Simulation summary

Sn2TeS6 (space group P-31m), two-dimensional structure, 1-layer slab
functional: TM
theoretical band gap: 1.26 eV

AuRhSr2N (space group P4/mmm)
functional: HSE06 hybrid DFT
theoretical band gap: 0.00 eV

Hg2Ag4SeSI4 (space group Cm)
functional: RS-DDH
theoretical band gap: 2.38 eV

Zn3CdHg2O6 (space group Cm)
functional: HSE06 hybrid DFT
theoretical band gap: 1.81 eV

CuZr6Te2(10-10) surface (space group P-62m), film 6.6 angstroms in thickness
functional: HSE06 hybrid DFT
theoretical band gap: 0.00 eV

yttrium fluoroselenide (YSeF) (space group P63/mmc), (10-10) facet, film 7.0 angstroms in thickness
functional: HISS+SOC
theoretical band gap: 3.78 eV

AlTaB(0 0 1) surface (space group Cmcm), film 4.6 angstroms in thickness
functional: HISS
theoretical band gap: 0.00 eV

Ca4La2As3O2 (space group I4/mmm), (101) surface, 8.9 Å film
functional: HSE06 hybrid DFT
theoretical band gap: 0.00 eV